SevenNet-l3i5 (machine-learned potential) predicts that a substitutional zinc impurity at the indium site (site 2 of 5) in In₅AlAs₆ (P1, no. 1) (substituted fraction x = 1/10) has a substitution energy E_sub of -0.13 eV.
vdW-DF-cx gives Cr substituting for W in WMoSe2Te2 (P3m1) (1 in 4) (remark: doubtful: it includes the strain energy of another functional's geometry) a substitution energy E_sub of 0.20 eV.
PBE gives Li substituting for Zn (site 3 of 4) in CdZn2O3 (P3m1) (1 in 12) a substitution energy E_sub of 0.56 eV.
MACE-MPA-0 (machine-learned potential) gives a substitutional oxygen impurity at the nitrogen site in In₂NAs (R3m, no. 160) (ε_biaxial = -2%, strain plane (0001) in the ordered-cell basis, doping level 1/7) a substitution energy E_sub of -2.74 eV.